Computed values

1. wolframite-type ScTaO4 (P2/c), Cr_Sc, 1/4 substitution: r2SCAN+rVV10 computed widest gap near the Fermi level 2.683 eV, computed gap between filled and empty levels 2.683 eV
2. MoW2Al3O12 (C2/m): CHGNet 0.3.0 (machine-learned potential) volume 10.6 Å³/atom
3. ordered Ta0.875Nb0.125 (I4/mmm): PET-MAD-S 1.6 (machine-learned potential) formation energy 0.00 eV/atom
4. Y2Pt6Si (C2/m), (110) face, 9.5 Å slab: DFT-r2SCAN surface energy 1.88 J/m2
5. YRhPt2 (P4/mmm): DFT-PBEsol density of states within about 0.4 eV of the Fermi level 0.836 states/eV per atom
6. HfVSe3Te (Pm): mTASK computed band gap 0.00 eV
7. Mg6Y2Zr (P6/mmm): DFT-PBEsol formation energy 0.00 eV/atom
8. BaIrO3 (P6_3mc): MACE-MPA-0 (machine-learned potential) formation energy -1.75 eV/atom
9. CaNiSi2 (P63/mmc), (11-20) surface, 9.6 Å film: HISS (remark: doubtful: it includes the strain energy of another functional's geometry) surface energy 1.16 J/m2
10. RbLiZnTeS (C2221): DFT-HSE06 mean distance from S to its 4 nearest neighbours 2.401 Å
11. RuNi2Cu2 (R-3m): r2SCAN+rVV10 formation energy 0.11 eV/atom
12. ordered Hf0.75Ti0.25Se2, Vac_Se^{0} (site 4 of 4) in a sheet, 36-atom simulation cell, with respect to the elemental phases: DFT-PBEsol formation energy 2.55 eV
13. Cu2In2Se3S (C2): DFT-PBEsol transverse speed of sound in a polycrystal 2.056 km/s, elastic Debye temperature 241.0 K
14. WMo2SSe5 (Cm), sheet, 2 layers: r2SCAN+D3(BJ) (remark: doubtful) electron affinity 4.26 eV
15. Ca3Ga2O6 (I4/mmm), (101) face, 7.4 Å slab: PET-OMAD-S (machine-learned potential) surface energy 0.79 J/m2
16. Co3Zn (P4/mmm), (110) face, 8.9 Å slab: SOGGA surface energy 2.54 J/m2
17. Ni3CuAl2 (Cmmm): DFT-r2SCAN density of states within about 0.2 eV of the Fermi level 0.432 states/eV per atom
18. HfFeB4 (Cmmm), N_B (site 2 of 3), 1/16 substitution: r2SCAN+SOC density of states within about 0.4 eV of the Fermi level 0.348 states/eV per atom
19. As2SSe2 (C2/m), Te_Se (3-fold site), 1/12 substitution: GW (G0W0 from r2SCAN) computed widest gap near the Fermi level 1.015 eV, computed gap between filled and empty levels 1.015 eV [measured: undoped As2SSe2 (amorphous): optical gap = 1.62 eV (298 K, glass; edge at 15% transmission, 0.178 cm thick (absorption about 8 cm-1), optical transmission)]
20. Co3AuSn2 (P-3m1), (10-10) face, 14.9 Å slab: DFT (LDA) (remark: doubtful: it includes the strain energy of another functional's geometry) surface energy 2.01 J/m2
21. Mg8Si3GeO16 (Pm): DFT-r2SCAN mean distance from Si to its 4 nearest neighbours 1.642 Å, mean distance from Ge to its 4 nearest neighbours 1.758 Å
22. RbK2I3 (Immm), Cs_K, 1/10 substitution: DFT-r2SCAN substitution energy -0.07 eV
23. Hf6CuZn5 (C2/m), Vac_Zn^{0} (site 3 of 3), periodic cell with 24 atoms: DFT (LDA) density of states within about 0.4 eV of the Fermi level 0.823 states/eV per atom
24. Mg2Hg4Se3Te3 (P1): DFT-r2SCAN lattice constant a 4.490 Å, lattice constant b 8.945 Å, lattice constant c 9.911 Å
25. TaNbAs2Se2 (C2/c): AM05 density of states within about 0.4 eV of the Fermi level 0.601 states/eV per atom
26. Sc7Co2Se2 (Imm2), Bi_Sc (next to 3 Se), 1/21 substitution: N12 density of states within about 0.4 eV of the Fermi level 0.865 states/eV per atom
27. Ta3WS7Se (Cm), N_S (site 6 of 7), 1/21 substitution: HSE03 density of states within about 0.4 eV of the Fermi level 0.381 states/eV per atom
28. Rh2In3, (0001) film, about 11 Å thick: DFT-r2SCAN density of states within about 0.2 eV of the Fermi level 0.513 states/eV per atom
29. Ti3Ni4As4 (I-42m), He_i^{0}, periodic cell with 33 atoms: DFT-r2SCAN computed widest gap near the Fermi level 0.924 eV, computed gap between filled and empty levels 0.924 eV
30. ScMoC2, (11-20) slab, roughly 8 angstroms thick, using the ordered phase's crystallographic axes, outermost scandium atoms replaced by lutetium: DFT-HSE06 magnetic moment 0.15 μB/atom
31. Cd2Zn3SSe4 (C2), Mg_Zn (next to 1 S and 3 Se), 1/9 substitution: DFT-HSE06 substitution energy -1.10 eV
32. Cd4MnS4Se (I-4), P_S, 25% P-doped: DFT-r2SCAN net spin moment of the cell 4 μB, largest spin moment on one atom 3.918 μB